FeCo in Amm2, no. 38 | PBEsol+DMFT | largest instantaneous d-shell moment m_inst: 1.956 μB
Sr3ZnCuO5 in Imm2, no. 44 | PBEsol+DMFT | largest instantaneous d-shell moment m_inst: 0.662 μB